First-principles data

Q: What does r2SCAN meta-GGA give for Ac2PdHg (space group Fm-3m)?
A: The net spin moment is 0.00 μ_B/atom.